Computed values

Compound & Case & Functional & Principal ¹⁷O hyperfine value (smallest in size) [MHz] & Principal ¹⁷O hyperfine value (middle in size) [MHz] & Principal ¹⁷O hyperfine value (largest in size) [MHz] & Core-polarization part of the isotropic ¹⁷O hyperfine coupling [MHz] \\
\hline
m-HfO2 & W_{Hf}, charge 0, spin 1, about C1 symmetry, nucleus: O with 1 W at 2.02 Å and 2 Hf at 2.06 to 2.15 Å, 2.02 Å from the atom with the most spin & DFT-HSE06 & 0.30 & 3.35 & -5.04 & 1.37 \\